According to TASK, O interstitial near the Si(001) interface with HfO$_{2}$ (7.1 Å into the amorphous HfO2 from interface 2, the lower (001) face of Si against HfO2, bonded to 2 Hf + 1 O at charge 0, bonded to 3 Hf at charge -2) (remark: one site in one model; shallow levels aren't counted; includes a wider rearrangement of the stack; its depth differs with its charge) has a q for all E$_{F}$ within the Si band gap of -2 e.

According to HISS, Zr on Si's site near the interface of Hf0.5Zr0.5O2/SiO2 on Si(001) (0.4 Å into the amorphous SiO2 from interface 3, the second interface of SiO2 with Hf0.5Zr0.5O2, at a site bonded to 4 O) (remark: one site in one model; shallow levels aren't counted) has a q for all E$_{F}$ within the Si band gap of 0.00 e.

At the TASK level, Ge on Si's site near the interface of HfO2/SiO2 on Si(001) (0.7 Å into the amorphous SiO2 from interface 2, the first interface of SiO2 with HfO2, at a site bonded to 4 O) (remark: one site in one model; shallow levels aren't counted; includes a wider rearrangement of the stack) shows a q for all E$_{F}$ within the Si band gap of -2 e.

At the HSE06 level, V_O near an interface of ZrO$_{2}$/SiO$_{2}$/Si(001) (4.7 Å inside the amorphous ZrO$_{2}$ layer from interface 3 (second SiO$_{2}$/ZrO$_{2}$ boundary), 3 Zr neighbours bonded) (remark: one site in one model; shallow levels aren't counted; the defect moves or rebonds away from this site; a lower structure may be missing) shows a q for all E$_{F}$ within the Si band gap of 2 e.

According to HISS, a near-interface Se–H complex (Se on the Si site) in SiO$_{2}$/Si(001) (3.7 Å from interface 1 on the Si side) (remark: one site in one model; shallow levels aren't counted) has a q for all E$_{F}$ within the Si band gap of 1 e.